Simulation summary

Within DFT (LDA), InAu3AgY (R3m, no. 160) (remark: doubtful: the cell and its end members may not have kept one structure) is found to have an energy of mixing from YAg4In and YAu4In in the F-43m structure of -25.36 meV/atom.